Calculated properties

We ran TASK on V_O plus 2 N replacing 2 neighboring O, near the a-Al2O3/a-InGaZn4O7 heterointerface (0.2 Å into the amorphous Al2O3 from interface 1) (remark: one site in one model; the glass itself may hold the carrier; includes a wider rearrangement of the stack; the same calculation in HSE06 missed its lab check) and found that its ε(+4/+3) − E_VBM, a-InGaZn4O7 is 0.04 eV, its ε(+3/+2) − E_VBM, a-InGaZn4O7 is 0.60 eV and its ε(+2/0) − E_VBM, a-InGaZn4O7 is 0.96 eV.
We ran HISS on Ga substituting for Hf near the a-HfO2/a-InGaZn4O7 interface (6.1 Å into the amorphous HfO2 from interface 1, at a site bonded to 7 O) (remark: one site in one model; a metastable level in HSE06; the same calculation in HSE06 missed its lab check) and found that its ε(0/-1) − E_VBM, a-InGaZn4O7 is 1.81 eV.